compound	symmetry	case	theory	remark	result
PH2 adsorbed on Pt(111)	-	-	RPBE//rev-vdW-DF2	the same calculation in rev-vdW-DF2 missed its lab check	formation energy (against PH3(g) and H2(g)) -1.46 eV
CH₃C(CH)NH₂(a) → CH₃C(CH)NH(a) + H(a) on the Si-terminated (111) face of CoSi₂	-	-	optB88-vdW//rev-vdW-DF2	the same calculation in rev-vdW-DF2 missed its lab check	activation barrier from the adsorbed reactant 0.88 eV
gas-phase dissociation IrCp(C2H4)2 → Ir(C2H4)2 + Cp	-	-	B2GP-PLYP-D3(BJ)//ωB97X-D3(BJ)	not checked against measurements	bond dissociation energy at 0 K 4.03 eV
hydroxyl-covered monoclinic ZrO₂(1̄11) with a bridging OH density of 4.5 × 10¹⁴ cm⁻²	-	C atom (in C4H12NSi; bonded to 3 H and C; one of 2 alike) of the adsorbed product of the step O-H* + SiH2(NEt2)2 → O-SiH2(NEt2)* + HNEt2, at a coverage of 0.75/nm²	r2SCAN ΔSCF on r2SCAN+rVV10 geometries	not checked against measurements; the product may have lower forms	core-level C 1s binding-energy shift (relative to C bonded to 3 H and C in gaseous SiH2(NEt2)2) -0.58 eV; initial-state part of the C 1s shift (relative to C bonded to 3 H and C in gaseous SiH2(NEt2)2) 0.36 eV; final-state (screening) part of the C 1s shift (relative to C bonded to 3 H and C in gaseous SiH2(NEt2)2) -0.94 eV
an adlayer of atomic Cl on Si/Ti-terminated Ti5Si3(0001)	-	1.44 nm² cell	rev-vdW-DF2	-	work function (4.2 per nm²) 5.40 eV; mean Bader charge per adsorbate (4.2 per nm²) -0.62 e; work function (5.6 per nm²) 5.75 eV; mean Bader charge per adsorbate (5.6 per nm²) -0.58 e; work function (6.9 per nm²) 5.96 eV; mean Bader charge per adsorbate (6.9 per nm²) -0.57 e
hafnia (HfO₂)	P2₁/c	monoclinic baddeleyite phase, a < b < c, β = 100°, sheared on the (011) plane in the [100] direction, other stresses relaxed to zero	r2SCAN	-	true shear stress (at 1.4% shear strain) 1.55 GPa; true shear stress (at 3.5% shear strain) 3.83 GPa; true shear stress (at 7% shear strain) 7.40 GPa; true shear stress (at 8.8% shear strain) 9.03 GPa; true shear stress (at 10.5% shear strain) 10.6 GPa; true shear stress (at 11.4% shear strain) 11.2 GPa
aqueous conversion of [FeF(OH)(H2O)4]⁺ (octahedral, sextet) to [FeF(OH)(H2O)3]⁺ (trigonal bipyramidal, sextet)	-	balanced with H2O(l)	LC-ωPBE-D3(BJ)/SMD//B3LYP-D4 with no outer waters	not checked against measurements	standard Gibbs energy change at 25 °C 13.7 kJ/mol
gas-phase dipolar dissociation e⁻ + TiF₃(NH₃) → TiF₃⁻ + NH₃⁺ + e⁻	-	-	r2SCAN-D4//ωB97X-D3(BJ)	not checked against measurements	thermochemical threshold energy at 0 K 9.93 eV
zinc-blende Si₀.₅Ge₀.₅	-	V_Si–V_Ge center, an ordered alloy, charge +1, spin 1/2, about Cs symmetry, nucleus: Si with 4 Ge at 2.40 to 2.41 Å, 3.92 Å from the atom with the most spin	DD-PBE0 on HSE06 geometries	-	net spin on the atom (in its Voronoi cell) 0.034 electrons
aluminum (Al)	Fm3̄m	cleavage through a sheet of Hf on Al sites in the (111) plane, Hf coverage 3.63 atoms nm⁻² or 1 per 4 primitive 1×1 cells, no net cell charge, cleavage through a 2.30 Å interlayer gap	r2SCAN	-	traction (at a rigid opening of 0.25 Å) 11.4 GPa; traction (at a rigid opening of 0.45 Å) 14.5 GPa; traction (at a rigid opening of 0.52 Å) 14.6 GPa; traction (at a rigid opening of 0.65 Å) 14.2 GPa; traction (at a rigid opening of 0.9 Å) 11.9 GPa; traction (at a rigid opening of 1.4 Å) 7.38 GPa
Ti adatom on free-standing 1L 1H-WS₂ with a WS6 nanopore (one W and all six S bonded to it absent)	-	as adsorbed	r2SCAN+rVV10	-	Bader charge of Ti 1.33 e; Hirshfeld moment of Ti 0.28 μB; net spin moment 0 μB; shortest Ti-S distance 2.51 Å; shortest Ti-W distance 2.94 Å
tungsten on the gallium site with added hydrogen near the interface of a-Al₂O₃ on a-InGaZnO₄	-	2.4 Å from interface 1 on the amorphous InGaZnO₄ side	r2SCAN	one site in one model; not checked against measurements	passivation reaction energy (negative if exothermic) exchanging atoms with H2 molecules (Fermi level at mid-gap of amorphous InGaZnO4) -1.64 eV